[RPA on RPBE's orbitals, for r2SCAN's lowest face] RuAuAl2 (space group P4/mmm): surface energy by the RPA = 1.58 J/m²
[RPA on RPBE's orbitals, for r2SCAN+rVV10's lowest face] Th2CSe (space group R-3m): surface energy by the RPA = 1.32 J/m²
[RPA on RPBE's orbitals, for r2SCAN+rVV10's lowest face] CaO3 (space group Aea2): surface energy by the RPA = 0.68 J/m²
[RPA on RPBE's orbitals, for r2SCAN's lowest face] α-aluminium oxide (space group R-3c): surface energy by the RPA = 1.94 J/m²
[RPA on RPBE's orbitals, for r2SCAN's lowest face] Na2PtCuAl4Ge2 (space group P4mm): surface energy by the RPA = 0.89 J/m²
[RPA on RPBE's orbitals, for r2SCAN+rVV10's lowest face] ScAsS (space group P4/nmm): surface energy by the RPA = 0.80 J/m²
[RPA on RPBE's orbitals, for r2SCAN's lowest face] HfOs (space group Pm-3m): surface energy by the RPA = 3.17 J/m²
[RPA on RPBE's orbitals, for r2SCAN+rVV10's lowest face] ThCo (space group Cmcm): surface energy by the RPA = 1.28 J/m²
[RPA on RPBE's orbitals, for r2SCAN's lowest face] RhAl2 (space group Fm-3m): surface energy by the RPA = 1.41 J/m²
[RPA on RPBE's orbitals, for r2SCAN+rVV10's lowest face] beta-molybdenum digermanide: surface energy by the RPA = 1.92 J/m²
[RPA on RPBE's orbitals, for r2SCAN+rVV10's lowest face] VTc2Ge (space group Fm-3m): surface energy by the RPA = 2.67 J/m²
[RPA on RPBE's orbitals, for r2SCAN+rVV10's lowest face] B20 CoSi (space group P213): surface energy by the RPA = 2.16 J/m²
[RPA on RPBE's orbitals, for r2SCAN+rVV10's lowest face] TlZr2AsSe2 (space group P-3m1): surface energy by the RPA = 0.38 J/m²
[RPA on RPBE's orbitals, for r2SCAN's lowest face] CuGaAl (space group R-3m): surface energy by the RPA = 1.20 J/m²
[RPA on RPBE's orbitals, for r2SCAN+rVV10's lowest face] Cu3Au-type MgPt3: surface energy by the RPA = 1.87 J/m²
[RPA on RPBE's orbitals, for r2SCAN's lowest face] Rh2TlAl (space group P4/mmm): surface energy by the RPA = 1.36 J/m²
[RPA on RPBE's orbitals, for r2SCAN's lowest face] Sc3GaB4 (space group P-6m2): surface energy by the RPA = 1.71 J/m²
[RPA on RPBE's orbitals, for r2SCAN+rVV10's lowest face] ThZrBi (space group I4/mmm): surface energy by the RPA = 1.20 J/m²
[RPA on RPBE's orbitals, for r2SCAN+rVV10's lowest face] Sc2CuS (space group Cmcm): surface energy by the RPA = 0.78 J/m²
[RPA on RPBE's orbitals, for r2SCAN's lowest face] TaZn2Al (space group P4/mmm): surface energy by the RPA = 2.00 J/m²
[RPA on RPBE's orbitals, for r2SCAN+rVV10's lowest face] Mg3GaN (space group Pm-3m): surface energy by the RPA = 0.90 J/m²
[RPA on RPBE's orbitals, for r2SCAN's lowest face] anti-Ruddlesden–Popper Ca4As2O (space group I4/mmm): surface energy by the RPA = 0.71 J/m²
[RPA on RPBE's orbitals, for r2SCAN's lowest face] ordered Hf0.25Zr0.75N (space group Pm-3m): surface energy by the RPA = 1.93 J/m²
[RPA on RPBE's orbitals, for r2SCAN's lowest face] PtGaAl (space group R-3m): surface energy by the RPA = 1.19 J/m²